1. Ti2ZnGe3 (Amm2): r2SCAN Δω = ω(compressed) − ω0 of the highest Raman-active mode at 1% linear compression 14.0 1/cm
2. ZrGeSb (P4/nmm): r2SCAN+rVV10 Δω = ω(compressed) − ω0 of the highest Raman-active mode at 1% linear compression 10.6 1/cm
3. CaF2-type nickel disilicide: r2SCAN Δω = ω(compressed) − ω0 of the highest Raman-active mode at 1% linear compression 21.1 1/cm
4. Ag2BeSiTe4 (I-4): r2SCAN+rVV10 Δω = ω(compressed) − ω0 of the highest Raman-active mode at 1% linear compression 23.2 1/cm
5. CaLa3Si8 (P-4m2): r2SCAN Δω = ω(compressed) − ω0 of the highest Raman-active mode at 1% linear compression 17.6 1/cm
6. Zn3Al2S6 (R3): r2SCAN Δω = ω(compressed) − ω0 of the highest Raman-active mode at 1% linear compression 8.04 1/cm
7. LaNiSi2 (Cmcm): PBEsol Δω = ω(compressed) − ω0 of the highest Raman-active mode at 1% linear compression 20.5 1/cm
8. TbNi2Si2 (I4/mmm): r2SCAN Δω = ω(compressed) − ω0 of the highest Raman-active mode at 1% linear compression 26.5 1/cm